C substituting for Si at the coincidence interface of Si-terminated CoSi2(111) with N-terminated WC-type TaN(0001), most stable site, one solute atom per 0.86 nm², matched at 7:12 surface cells, rotated by 10.9°, TaN strained by -2.2% and -2.2% by DFT (r2SCAN) (remark: an idealized interface, with no sites tried inside the TaN; a lower structure may exist; the clean interface may be only metastable) => distance from the C solute to the nearest Co atom 1.87 Å, distance from the C solute to the nearest Si atom 2.09 Å, C solute charge from Bader analysis -1.36 e, volume of the Voronoi polyhedron around the C solute 9.1 Å^3